* amorphous Si₂₇.₅Li₁₁.₈O₆₀.₈: r2SCAN with HSE06's shift (remark: a learned potential made the glass) calculated band gap energy by the Tauc method 7.01 eV, refractive index at a wavelength of 633 nm 1.507
* amorphous silicon-antimony-selenium-sulfur (10 at.% Si, 28 at.% Sb, 57 at.% Se and 5 at.% S): r2SCAN with HSE06's shift (remark: a learned potential made the glass; this method failed a lab check: Tauc gap, between like materials) calculated band gap energy by the Tauc method 1.74 eV
* amorphous silicon-nitrogen-oxygen (53 at.% Si, 40 at.% N and 7 at.% O, density 2.881 g/cm³): r2SCAN+rVV10 (remark: a learned potential made the glass) E 204 GPa, average coordination number Z 3.47, mean nearest-neighbour bond distance 1.873 Å, per-atom formation energy -0.951 eV/atom, mean normal stress (positive in compression) 1.3 GPa
* amorphous germanium-tellurium-selenium (13 at.% Ge, 32 at.% Te and 55 at.% Se): r2SCAN with HSE06's shift (remark: a learned potential made the glass) refractive index at a wavelength of 1550 nm 3.224
* amorphous Si₂₄.₄B₁₃.₂O₄₉.₉N₁₂.₅: r2SCAN with HSE06's shift (remark: a learned potential made the glass) calculated band gap energy by the Tauc method 5.68 eV, refractive index at a wavelength of 633 nm 1.568
* amorphous Si₂₃.₆B₁₁.₆O₆₄.₇: r2SCAN+rVV10 (remark: a learned potential made the glass) density (d) 2.129 g/cm³, E 51.2 GPa, average coordination number of the cations 3.65, mean nearest-neighbour bond distance 1.551 Å, per-atom formation energy -2.84 eV/atom
* amorphous Si50K29B14P7 oxide: r2SCAN with HSE06's shift (remark: a learned potential made the glass) calculated band gap energy by the Tauc method 6.57 eV, refractive index at a wavelength of 633 nm 1.481
* amorphous Si₁₈.₆B₁₆.₄K₂.₂O₆₂.₈: r²SCAN (remark: a learned potential made the glass) DC dielectric constant 4.15